{"formula": "LuZn2", "sg": "P6/mmm, #191", "xc": "r²SCAN+SOC", "mean density of states in a window of roughly ±0.2 eV centred on EF [states/eV per atom]": 0.487, "average band velocity magnitude at EF [10⁵ m/s]": 6.779}
{"formula": "HfTaZr", "sg": "P3m1", "xc": "DFT-PBEsol", "mean density of states in a window of roughly ±0.2 eV centred on EF [states/eV per atom]": 1.317, "average band velocity magnitude at EF [10⁵ m/s]": 2.786}
{"formula": "RhSi2", "sg": "Fm-3m, #225", "case": "in the RhGe2 lattice", "xc": "HSEsol", "mean density of states in a window of roughly ±0.2 eV centred on EF [states/eV per atom]": 0.293, "average band velocity magnitude at EF [10⁵ m/s]": 9.749}
{"formula": "Ti5Ni3", "sg": "P4/mmm, #123", "case": "biaxially strained by +2.4% in the (001) plane", "xc": "MS0", "mean density of states in a window of roughly ±0.2 eV centred on EF [states/eV per atom]": 0.927}
{"formula": "LiHf2Cl6", "sg": "P-31m, #162", "xc": "DFT (LDA)", "mean density of states in a window of roughly ±0.2 eV centred on EF [states/eV per atom]": 0.729}
{"formula": "HfFe4Cu", "sg": "F-43m, #216", "xc": "DFT-HSE06", "mean density of states in a window of roughly ±0.2 eV centred on EF [states/eV per atom]": 0.401, "spin polarisation in the vicinity of the Fermi level [%]": -2.23, "polycrystalline shear modulus in the Voigt-Reuss-Hill approximation [GPa]": 68.50, "Young's modulus E in the Hill approximation [GPa]": 173.7, "elastic stiffness c11 [GPa]": 197.6, "elastic stiffness c12 [GPa]": 88.54}
{"formula": "W2HfS5Te", "sg": "P3m1", "xc": "vdW-DF-C09", "mean density of states in a window of roughly ±0.2 eV centred on EF [states/eV per atom]": 0.166}
{"formula": "CsReCl6", "sg": "R-3m, #166", "case": "pressure: 2 GPa", "xc": "PBEsol+SOC", "mean density of states in a window of roughly ±0.2 eV centred on EF [states/eV per atom]": 0.546, "max. atomic spin moment ms [μB]": 1.352, "maximum absolute site-resolved orbital moment m_orb [μB]": 0.225}